Computed values

According to transition-state theory on HSE06-D3(BJ)//r²SCAN+rVV10, the reaction C2H4(g) → C2H4* (addition to dangling bonds; one C atom bonds to each site) at the two atoms of one dimer (bare Ge and bare Ge) on clean Si(001)-(2×1) (surface cell area 2.36 nm²) (remark: r2SCAN+rVV10 missed its lab check on barriers) has a base-10 logarithm of the rate constant (s⁻¹) at 800 °C, with the adsorbed state as the initial state of 10.6 and a base-10 logarithm of the rate constant (s⁻¹) at 1000 °C, with the adsorbed state as the initial state of 10.9.

At the one-shot HSE06 on r²SCAN+rVV10 orbitals and geometries level, an isolated slab with 6 metal-atom layers built from bulk P21/c HfO₂ in the (001) orientation (1 HCl(ads) per side per cell, cell area 26 Å²) (remark: not checked against measurements; sensitive to the arrangement of H) shows an ionisation energy change ΔIE from the bare film (bulk band-edge reference, two-face average) of 0.12 eV.